DFT results

At the HSE06 on r²SCAN geometries level, the 12 Ga atoms in amorphous InGaZnO_x (In/Ga/Zn molar ratio 4/1/1) (no defects, quench #7) (remark: such values missed their lab check; a learned potential made the glass) shows a mean absolute ⁷¹Ga quadrupolar coupling constant C_Q over all sites of 16.3 MHz, a mean absolute ⁷¹Ga C_Q of the 9 GaO4 sites of 15.9 MHz and a mean absolute ⁷¹Ga C_Q of the 3 GaO5 sites of 17.5 MHz.